Computed values

r2SCAN meta-GGA gives SrHfS3 (space group R-3, No. 148) an atomic volume of 25.3 Å3/atom.
PET-OMat-S+D3(BJ) (machine-learned potential) gives Sc3Ga2Al2N7 (space group R3m, No. 160) (under uniaxial strain of -1.2% in the [11-20] direction) an atomic volume of 9.8 Å3/atom.
GGA-PBEsol predicts that Rh3Ni4 (space group C2/m, No. 12) has an atomic volume of 11.8 Å3/atom.
GGA-PBEsol predicts that orthorhombic MgSiN2 (space group Pna21, No. 33) (under uniaxial strain of +1.6% in the [001] direction) has an atomic volume of 10.8 Å3/atom.